Formula & Symmetry & Functional & Formation energy [eV/atom] \\
\hline
rhombohedral BiRbCs2F6 & R3, no. 146 & DFT (r2SCAN) & -2.82 \\